Crystal; Space group; Case; Functional; Remark; Room-temperature resistivity [μΩ cm]
CuAuIn4; P4/mmm; -; r²SCAN; -; 7.0
cubic MoNb₆In; Pm3̄; -; r²SCAN; -; 55.9
CaLaZn2As2; P-3m1; -; GGA-PBEsol; -; 103.6
cubic HfTiAl₄; F4̄3m; -; r²SCAN; doubtful; 26.1
rhombohedral Sc₄Zn₃Mg; R3̄m; using the Sc₄Zn₃Al cell parameters; r²SCAN; -; 33.3
trigonal NbV₅; P3̄m1; -; r²SCAN; doubtful; 48.5
hexagonal HfV₃B₈; P6/mmm; -; GGA-PBEsol; -; 10.0
trigonal CuNiSb₂; P3̄m1; -; r²SCAN; -; 9.2
HfRhCuZn; I-4m2; -; GGA-PBEsol; -; 56.4
Hf2CSe; R-3m; -; GGA-PBEsol; -; 34.0
orthorhombic Ca₂GaGe; Amm2; -; r²SCAN; -; 36.5
tetragonal Hf₄RhCd; P4/mmm; -; GGA-PBEsol; -; 34.5
tetragonal ZrPdGe₂; P4/nmm; -; r²SCAN; -; 41.5
rhombohedral CaYTeSe; R3m; -; GGA-PBEsol; -; 35.0
cubic PtGaSi; F4̄3m; -; r²SCAN; doubtful: two programs disagree under PBEsol; 16.1
MgNi2B2; I4/mmm; -; GGA-PBEsol; -; 14.4
hexagonal MoRu₇; P6̄m2; -; r²SCAN; -; 12.5
tetragonal ZrV₂N; P4/nmm; using the ZrTa₂N cell parameters; r²SCAN; doubtful; 265.0
WV2C2Si; P63/mmc; -; GGA-PBEsol; -; 55.8
ZrRhPt; P63/mmc; on the lattice of TiRhPt; r²SCAN; -; 25.5
RhAgCu2; Pmm2; -; GGA-PBEsol; -; 11.4
tetragonal YRuSi; P4/nmm; using the YNiSi cell parameters; r²SCAN; -; 35.3
orthorhombic ZrTiSi₂; Amm2; -; r²SCAN; -; 16.1
Sr2Ag3In; Cm; on the lattice of Ba2Ag3In; r²SCAN; -; 60.3